First-principles data

r²SCAN predicts that a Si3≡C• dangling bond near the SiO2/4H-SiC polar-face interfaces, model 4 (0.8 Å into the 4H-SiC from interface 2, the C face, (000-1), of 4H-SiC against SiO2, total charge 0, reaction: C• + H2 → C-H + H) (remark: one path at one site in one model; the same calculation in HSE06 missed its lab check) has a barrier for the forward reaction of 0.61 eV, a reverse activation energy of 0.54 eV and an energy change of the reaction (products minus reactants) of 0.06 eV. RPBE-D3//r2SCAN+rVV10 predicts that HfCl4 on bare beta-Ga2O3(010) (coverage 0.73 per nm², reacted: split into HfCl3 (on Ga and O) and Cl (on Ga), 1 Hf-Cl bond opened) (remark: not checked against measurements; the surface is metastable, as it has a lower form; other products may be lower) has a reactive adsorption energy from the gas (negative if exothermic) of -3.49 eV. r2SCAN + T-matrix and Boltzmann transport gives a Se_As center in zinc-blende indium arsenide (space group F-43m) (charge +1, no free-carrier scattering, 1e20 defects/cm³) (remark: this method missed its lab check on dopants that give free carriers; the defect's scattering is probably a little low; the host's gap nearly or wholly closes in this functional) a phononic thermal conductivity k_ph at 200 K of 32.6 W/mK, a phononic thermal conductivity k_ph at 400 K of 15.1 W/mK and a phononic thermal conductivity k_ph at 600 K of 9.28 W/mK. harmonic transition-state theory on optB88-vdW//rev-vdW-DF2 gives the reaction Co(CH3NC(CH3)NCH2)* → Co* + CH3NC(CH3)NCH2* on Co/Si-terminated CoSi(100) precovered with 6.8 SiCl per nm² (1.17 nm² cell) (remark: the same calculation in rev-vdW-DF2 missed its lab check on clean surfaces' barriers; the layer rearranges into a higher form than its reference, and a lower one may exist; an adsorbed state may be short-lived; the layer has a lower arrangement that the search missed; the saddle has no imaginary mode on a rigid slab; the layer rearranges into a lower form than its reference) a lg(k_rev/s⁻¹) at 300 °C, site-normalised, unit coverages of 7.0. r²SCAN predicts that a Zn atom (bonded to 4 O; 3.49 Å from the defect) at an O vacancy (charge +2; the missing O was bonded to 2 Ga and 1 Zn; nearest metals Zn at 2.6 Å, Ga at 3.0 Å, Zn at 3.1 Å, Ga at 3.1 Å and In at 3.1 Å) in amorphous InGaZnO_x (In/Ga/Zn molar ratio 1/1/4) (remark: not checked against measurements; a learned potential made the glass; includes a lasting rearrangement of the glass; without the cell's charged background, about 0.2 eV higher per unit of positive charge; with the core hole its sign may differ) has an initial-state Zn 1s core-level binding energy shift relative to the Zn average in the defect-free film of 0.48 eV and a change in the atom's initial-state Zn 1s binding energy on introducing the defect of -0.03 eV. PBE0-D3(BJ)/SMD//B3LYP-D4 gives the aqueous-phase reaction between SiF3(CH3) and S(O)2(OH)(OOH) forming SiF3(OCH3) and H2SO4 (undissociated molecules at 1 mol/L in pure water, no explicit solvent) (remark: checked against only a few measurements) a ΔG at 25 °C of -322.3 kJ/mol. r2SCAN ΔSCF on r2SCAN+rVV10 geometries gives an N atom (in C8H19MoN2O; bonded to C and Mo) of the adsorbed product of the step O-Mo(NtBu)2(NMe2)* + H2O → O-Mo(NtBu)2(OH)* + HNMe2 (earlier: Mo(NtBu)2(NMe2)2 binds at O-H and loses NMe2 as HNMe2) on hydroxylated α-cristobalite SiO2(101) (single silanols, 4.9 OH/nm²) (coverage 0.61 per nm²) (remark: its lab check passed, but had no case like this; the product may have lower forms) a N 1s core ionization energy (relative to the vacuum level of the surface with no adsorbate, calibrated using one experimental peak) of 403.48 eV. PBEsol ΔSCF on r2SCAN+rVV10 geometries gives a surface Zn atom (bonded to 3 O, and to Cl of the adsorbate; 1.3 Å below the adsorbate-free surface's top heavy atom) beside reacted SiCl4 (split into Cl3Si (on O) and Cl (on Zn)) on hydroxylated (0001) slab of wurtzite ZnO (bridging OH: 5.6 nm⁻²) (coverage 0.92 per nm²) (remark: its lab check passed, but had no case like this; the slab has an unscreened polarization field; the slab's own field lowers the top's lines by roughly 0.2 eV against the substrate's; its calibration, in a metal, may not carry over; other products may be lower) a Zn 2p3/2 core ionization energy (relative to the vacuum level of the surface with no adsorbate, calibrated using one experimental peak) of 1024.11 eV. harmonic transition-state theory on rev-vdW-DF2 gives cyclo[CH2CH2CH2CH2CHCH](ads) → cyclo[CH2CH2CH2CHCHCH](ads) + H(ads) over Si-terminated Mo5Si3 (110) (remark: this method missed its lab check on barriers) a log10 of the forward rate constant in s⁻¹ at 200 °C of 5.9, a log10 of the forward rate constant in s⁻¹ at 300 °C of 7.0, a log10 of the forward rate constant in s⁻¹ at 400 °C of 7.9, a lg(k_rev/s⁻¹) at 300 °C, site-normalised, unit coverages of 8.1 and a base-10 logarithm of the reactive sticking coefficient at 300 °C of 0.0. r2SCAN-D4//ωB97X-D3(BJ) gives the gas-phase reaction RuCp2 + SiH(NH2)3 → RuHCp + Si(NH2)3(cyclo[CHCHCHCHCH]) (second reactant: a molecular model of a hydride on nitride; surface modeled: silicon nitride) (remark: not checked against measurements) a ΔH_r(T = 298 K) of 339.3 kJ/mol. rev-vdW-DF2 gives the surface reaction Si2Cl6(a) → SiCl2SiCl3(a) + Cl(a) on the Si termination of hexagonal MoSi2(10-11) (remark: not checked against measurements) a Δ_rE for separately adsorbed species of -0.94 eV. r2SCAN+rVV10//rev-vdW-DF2 predicts that the reaction 3 Al3Ti(s) + Ti(N(CH3)2)2Cl2(g) → 2/3 AlCl3(s) + 2 AlN(s) + 4 TiC(s) + 19/3 Al(s) + 6 H2(g) (remark: this method missed its lab check, putting depositions too far uphill) has a ΔE_elec of reaction of -6.30 eV, a ΔG_rxn (200 °C, each gas at 1 bar) of -9.87 eV, a ΔG_rxn (300 °C, each gas at 1 bar) of -10.33 eV and a ΔG_rxn (400 °C, each gas at 1 bar) of -10.80 eV. r2SCAN+rVV10 gives a free-standing Hf0.5Zr0.5O2 slab (parent phase: polar orthorhombic Pca21, orientation: (111), cation layers: 5) (polar axis c, Hf and Zr in alternate planes, with 2 × (O replaced by NH) on each face per 45 Å² cell) (remark: not checked against measurements) a bulk-normalized polar displacement at the slab center (component along the bulk polarization) of 76 %, a magnitude of the cation off-centring relative to the anions, parallel to the surface, at the centre of the film of 0.220 angstrom and a polar displacement of cations relative to anions at the film center, toward the positive surface of 0.061 angstrom. a collision-limit estimate on r2SCAN-D4//PBE0-D3(BJ) predicts that the gas-phase reaction Pt(acac)2 → Pt(acac) + acac (acac: acetylacetonato) (remark: not checked against measurements) has an upper bound on log10(k∞/s⁻¹) at 200 °C of -30.1, an upper bound on log10(k∞/s⁻¹) at 300 °C of -20.9 and an upper bound on log10(k∞/s⁻¹) at 400 °C of -14.5. CCSD(T)//ωB97X-D3(BJ) gives the gas-phase electron-impact dissociative ionization AlCl(PH3) + e⁻ → PH3⁺ + AlCl + 2e⁻ (remark: not checked against measurements) a reaction threshold energy from thermochemistry at 0 K of 9.88 eV. r²SCAN predicts that interstitial H in amorphous In-Ga-Zn oxide (In:Ga:Zn = 1:1:2) (162-atom sample no. 6, Fermi level at the conduction band minimum, against ½H2) (remark: a learned potential made the glass; the activation energy is too high, to judge by measurements) has an E_form,min + E_mig (long-range), charge +1 of 0.09 eV. r2SCAN-D4//ωB97X-D3(BJ) gives the gas-phase dissociative ionization e⁻ + SiF3(NCO) → SiF3⁺ + NCO + 2 e⁻ (remark: not checked against measurements) a reaction threshold energy from thermochemistry at 0 K of 14.52 eV. RPBE//rev-vdW-DF2 gives CH2CH* → CH2* + CH* on Al-terminated γ-TiAl(110) an intrinsic activation energy of the surface step, from the adsorbed reactant of 0.98 eV. optB88-vdW//r2SCAN+rVV10 predicts that the reaction [C4H10N]* + MoCl5 → Cl* + [C4H10N]MoCl4* at a full inhibitor layer of butylamine (bound by BuNH2 → C4H10N* + ½ H2; 5.9 per nm²), less one molecule per cell, on bare Mo(110) surface (1.54 nm² cell) (remark: not checked against measurements; its electronic state is in doubt) has a ΔE, separated reactants → adsorbed products of -3.70 eV. rev-vdW-DF2 gives Cu(acac)2 adsorbed on Al-terminated θ-CuAl2(001) (acac: acetylacetonate) (remark: a bond is so stretched that an adsorbate may be little more than its pieces) a nearest-neighbour distance from adsorbate Cu to surface Cu of 2.41 angstrom, a d_min(Cu–Al), adsorbate Cu to surface Al of 2.46 angstrom, a d_min(C–Al), adsorbate C to surface Al of 2.10 angstrom, a d_min(O–Al), adsorbate O to surface Al of 1.80 angstrom, a maximum C-C bond length within the adsorbate of 1.52 angstrom and a longest intra-adsorbate C-O bond length of 1.52 angstrom. r²SCAN predicts that an In atom (bonded to 5 O; 3.41 Å from the defect) at an O vacancy (charge 0; the missing O was bonded to 1 Ga and 3 Zn; nearest metals Zn at 1.7 Å, Zn at 1.8 Å, Ga at 1.8 Å, Zn at 2.6 Å and In at 3.4 Å) in InGaZnO4 (amorphous) (remark: not checked against measurements; a learned potential made the glass; with the core hole its sign may differ) has an initial-state In 1s core-level binding energy shift relative to the In average in the defect-free film of -0.15 eV and a change in the atom's initial-state In 1s binding energy on introducing the defect of -0.01 eV. HSE06 on r2SCAN geometries gives a Zn atom (neighbours O at 1.89, 1.93 and 1.97 Å; nearest metal Zn at 2.77 Å; 2.26 Å from the defect) at an O vacancy (charge +1; the missing O was bonded to 2 In and 2 Zn; nearest metals In at 2.0 Å, Zn at 2.3 Å, Zn at 2.5 Å, In at 2.7 Å and Zn at 3.2 Å) in amorphous ternary oxide containing indium and zinc in a mole ratio of 1 to 2 (remark: not checked against measurements; a learned potential made the glass; it may ionize in a larger cell; the isotropic part lacks core polarization; this form is never the stable one in HSE06) an A_iso(⁶⁷Zn) of 92.0 MHz, a ⁶⁷Zn hyperfine principal value (smallest in magnitude) of 84.0 MHz, a ⁶⁷Zn hyperfine tensor eigenvalue of second-largest magnitude of 86.0 MHz and a largest-magnitude ⁶⁷Zn A-tensor principal component of 105 MHz. r2SCAN + SOC + Boltzmann transport with a constant mean free path predicts that the Li-Ag-Pb compound Li2AgPb (space group F-43m) (r2SCAN structure) (remark: not checked against measurements) has a three-axis average of the transverse orbital MR at a field-mean free path product of 100 T nm of 0.42 %, a three-axis average of the transverse orbital MR at a field-mean free path product of 1000 T nm of 21 %, a relative resistivity change from orbital motion in a longitudinal magnetic field, averaged over three axes at Bℓ = 100 T nm of 0.40 % and a relative resistivity change from orbital motion in a longitudinal magnetic field, averaged over three axes at Bℓ = 1000 T nm of 16 %. PBEsol gives the band of the Ge-H stretch of GeH bonded to Ge and two Si (one mode per cell) at the reacting site after the step GeH4(g) → GeH3* + H* (at the two atoms of one dimer (bare Ge and bare Ge)) on otherwise H-covered Si(001)-2×1 (2.4 nm² cell) (remark: not checked against measurements; the product may have lower forms; rough, from few k-points) an IR band intensity per simulation cell (sum over both field directions parallel to the surface) of 34 km/mol.